Calculated properties

When CoCuAl3 (P3m1) is calculated with MACE-MPA-0 (machine-learned potential), the shear modulus (Hill average) is 80.11 GPa, the Young's modulus (Hill average) is 200.7 GPa, the elastic constant C11 is 230.8 GPa, the elastic constant C12 is 82.47 GPa, the elastic constant C13 is 75.06 GPa and the elastic constant C33 is 295.0 GPa. We ran SCAN on ZrTaW2Si8 (C222) (remark: doubtful: it includes the strain energy of another functional's geometry) and found that its energy of formation is -0.26 eV per atom. When MgZn2O3 (010) (Imm2) (9.7-Å-thick slab) is calculated with HSE06@PBE, the ionization potential is 7.60 eV. When Mg at the In position in CoCuInSb (Pmn21) (sublattice concentration 1/8) is calculated with r²SCAN (remark: doubtful: it includes the strain energy of another functional's geometry), the substitution energy is 0.18 eV. We ran GGA-PBEsol on fluorite-type CoSi2 (Fm-3m) and found that its energy of formation is -0.58 eV per atom. Experiment gives it a formation enthalpy of -99 kJ/mol (298 K). When MgZn2Te3 (11-20) (P3m1) (8.7-Å-thick slab) is calculated with SCAN (remark: doubtful: it includes the strain energy of another functional's geometry), the surface energy is 0.33 J/m². When SnSi2CGe2 (010) (Imm2) (7.8-Å-thick slab) is calculated with GGA-PBE, the calculated band gap is 0.00 eV. When ordered Na0.5Li0.5Ta0.5Nb0.5O3 (C2) is calculated with mBJ, the calculated band gap is 4.85 eV. When LiAgF2 (I-42d) is calculated with GW (G0W0@PBE), the calculated band gap is 3.80 eV. When the (11-20) surface of AuSbTe2 (R3m) (8.3 Å film) is calculated with GGA-PBE, the work function is 5.02 eV. We ran GGA-PBEsol on a free-standing 2D crystal of rhombohedral CrBr3 (thickness of 2 layers) and found that its net moment is 0.75 μB per atom. We ran r²SCAN on PtCu5 (010) (Cmmm) (5.4-Å-thick slab) and found that its surface energy is 1.76 J/m². We ran HSE06@PBE on neutral antisite Mg on the Zn sublattice (site 2 of 3) in MgCd2Zn3O6 (P3m1) (calculated in a cell of 36 atoms) and found that its calculated widest gap near the Fermi level is 1.876 eV and its calculated gap between filled and empty levels is 1.876 eV. We ran GGA-PBEsol on Sb at the Pt position (site 1 of 3) in a sheet of ordered PtS0.25Se1.75 (sublattice concentration 1/8) (remark: doubtful) and found that its work function is 4.59 eV. We ran GGA-PBEsol on In3GaScAlN6 (Cm) and found that its hole mass (harmonic mean over directions) is 0.397 m_e and its energy of mixing from In3GaAl2N6 and In3GaSc2N6 in the Cm structure is -0.259 meV/atom. We ran rev-vdW-DF2 on Ga at the Si position (next to 2 C) in Si4C3Ge (Pmm2) (sublattice concentration 1/16) (remark: doubtful: it includes the strain energy of another functional's geometry) and found that its substitution energy is -0.63 eV.